DFT results

Au6CuAl2 (Fmmm, No. 69); r²SCAN+SOC; density of states within about 0.2 eV of the Fermi energy: 0.272 states/eV per atom
ThCd2(11-20) surface (P6/mmm, No. 191), 10.0 Å thick film; GGA-PBEsol (remark: doubtful); density of states within about 0.2 eV of the Fermi energy: 0.834 states/eV per atom
SrRuZnP(101) surface (P4/nmm, No. 129), 11.1 Å thick film; HSE; density of states within about 0.2 eV of the Fermi energy: 0.331 states/eV per atom
PtAg (P4/nmm); HSE; density of states within about 0.2 eV of the Fermi energy: 0.422 states/eV per atom; ⟨v_F⟩: 7.992 10⁵ m/s
TiRh5(100) surface (Cmmm, No. 65), 5.7 Å thick film; LDA; density of states within about 0.2 eV of the Fermi energy: 1.502 states/eV per atom
YZrCo2(110) surface (P4/mmm, No. 123), 9.0 Å thick film; GGA-PBEsol; density of states within about 0.2 eV of the Fermi energy: 0.870 states/eV per atom
SrPd2Si2 (I4/mmm, No. 139); GGA-PBEsol; density of states within about 0.2 eV of the Fermi energy: 0.571 states/eV per atom
Nb2WSi2(100) surface (P4/mbm, No. 127), 13.1 Å thick film; r²SCAN; density of states within about 0.2 eV of the Fermi energy: 0.446 states/eV per atom
Ta8Ru (I4/mmm), (110) surface, 6.9 Å film; r²SCAN+SOC; density of states within about 0.2 eV of the Fermi energy: 1.072 states/eV per atom
TaNb2Si2(100) surface (P4/mbm, No. 127), 13.4 Å thick film; LDA; density of states within about 0.2 eV of the Fermi energy: 0.591 states/eV per atom
Cu4Zn5 (I4/mmm, No. 139); OFR2; density of states within about 0.2 eV of the Fermi energy: 0.215 states/eV per atom
Ba2Au5Ga, film with its surfaces parallel to the (100) planes, slab thickness of about 10 Å, surface indexed in the ordered cell; GGA-PBEsol; density of states within about 0.2 eV of the Fermi energy: 0.435 states/eV per atom
VCoNi2Si5(100) surface (Imm2, No. 44), 5.7 Å thick film; vdW-DF3-opt2; density of states within about 0.2 eV of the Fermi energy: 0.490 states/eV per atom
Zr3Ir2NiZnAl2(010) surface (Amm2, No. 38), 18.3 Å thick film; HSE; density of states within about 0.2 eV of the Fermi energy: 0.501 states/eV per atom
YScInAl(110) surface (F-43m, No. 216), 12.5 Å thick film; GGA-PBEsol; density of states within about 0.2 eV of the Fermi energy: 0.693 states/eV per atom
PtAg3 (Pm-3m), (311) surface, 3.6 Å film; HSE (remark: doubtful); density of states within about 0.2 eV of the Fermi energy: 0.269 states/eV per atom
Ti3Ga (Pmmn, No. 59); optB88-vdW; density of states within about 0.2 eV of the Fermi energy: 0.918 states/eV per atom
HfAuIn (I4/mmm), (110) surface, 7.2 Å film; HSE12; density of states within about 0.2 eV of the Fermi energy: 0.319 states/eV per atom
La6RhCo2(11-20) surface (P-31m, No. 162), 13.9 Å thick film; AM05; density of states within about 0.2 eV of the Fermi energy: 1.029 states/eV per atom
Mn2Pd3 (I4/mmm); TM (remark: not the ground state); density of states within about 0.2 eV of the Fermi energy: 0.432 states/eV per atom; spin polarization near E_F: -36.33 %; largest atomic spin magnetic moment: 3.961 μ_B; vs experiment: Mn2Pd3 (phase not stated): ordered moment = 4.1 μB (for Mn, neutron diffraction)
MgZrZn2(110) surface (P4/mmm, No. 123), 4.4 Å thick film; r²SCAN+SOC; density of states within about 0.2 eV of the Fermi energy: 0.955 states/eV per atom
HfZrSn(100) surface (P4/nmm, No. 129), 4.1 Å thick film; GGA-PBEsol; density of states within about 0.2 eV of the Fermi energy: 1.352 states/eV per atom
Nb2Ir2In (P4/mbm); LDA; density of states within about 0.2 eV of the Fermi energy: 0.536 states/eV per atom
Y5SiSe4 (I4/m), (100) surface, 18.1 Å film; GGA-PBEsol; density of states within about 0.2 eV of the Fermi energy: 0.392 states/eV per atom
TiFePt2(100) surface (I4/mmm, No. 139), 5.8 Å thick film; GGA-PBEsol (remark: doubtful); density of states within about 0.2 eV of the Fermi energy: 0.904 states/eV per atom; spin polarization near E_F: -28.51 %; largest atomic spin magnetic moment: 3.013 μ_B
WMo10(100) surface (C2/m, No. 12), 4.8 Å thick film; GGA-PBEsol; density of states within about 0.2 eV of the Fermi energy: 1.103 states/eV per atom
Sc5Rh4Sn (P4/mmm, No. 123); GGA-PBEsol; density of states within about 0.2 eV of the Fermi energy: 0.383 states/eV per atom; G_VRH: 52.28 GPa; modulus of elasticity (Hill average): 137.1 GPa; elastic constant C11: 227.8 GPa; elastic constant C12: 60.63 GPa; elastic constant C13: 82.77 GPa
Sc6IrCo5(010) surface (Cmmm, No. 65), 13.1 Å thick film; GGA-PBEsol; density of states within about 0.2 eV of the Fermi energy: 0.759 states/eV per atom; largest atomic spin magnetic moment: 0.000 μ_B
MgEr2 (I4/mmm); GGA-PBEsol (remark: doubtful); density of states within about 0.2 eV of the Fermi energy: 11.59 states/eV per atom; spin polarization near E_F: -93.00 %
Mg5Rh6Sn(010) surface (Cmmm, No. 65), 6.6 Å thick film; r²SCAN (remark: doubtful); density of states within about 0.2 eV of the Fermi energy: 0.675 states/eV per atom
Sc4TiAs5 (I4/m, No. 87); r²SCAN; density of states within about 0.2 eV of the Fermi energy: 0.308 states/eV per atom
ScHfNi, film with its surfaces parallel to the (001) planes, slab thickness of about 8 Å, surface indexed in the ordered cell; TASK (remark: doubtful: the average over energy may be far from the value at the Fermi level itself, and can even change the other way); density of states within about 0.2 eV of the Fermi energy: 0.803 states/eV per atom